Computed values

Q: What does r2SCAN give for VNbO5 [P4/nmm]?
A: The K_0 is 94 GPa.

Task: estimate the r2SCAN result for RhCaGe3 [I4mm].
Answer: K_0 93 GPa

Q: What does r2SCAN give for Al3Pt9Sm2 [C2/c]?
A: The K_0 is 179 GPa.

Task: estimate the r2SCAN result for monazite-type SrSeO4.
Answer: K_0 61 GPa

Task: estimate the r2SCAN+rVV10 result for HgCdTe2 [P-4m2].
Answer: K_0 43 GPa

Q: What does r2SCAN give for Mn3TeO6 [R-3]?
A: The K_0 is 133 GPa.

Task: estimate the r2SCAN+rVV10 result for Sn2MnSr2O8 [C2/m].
Answer: K_0 121 GPa

Q: What does r2SCAN+U give for V5Mg8O16 [C2/m]?
A: The K_0 is 150 GPa.

Task: estimate the r2SCAN+rVV10 result for SrLa5Se8 [I-4].
Answer: K_0 66 GPa

Task: estimate the PBEsol result for Y4N3 [R-3m].
Answer: K_0 115 GPa

Q: What does r2SCAN+rVV10 give for YHg [Pm-3m]?
A: The K_0 is 77 GPa.

Q: What does r2SCAN give for InCu2BSe4 [I-42m]?
A: The K_0 is 77 GPa.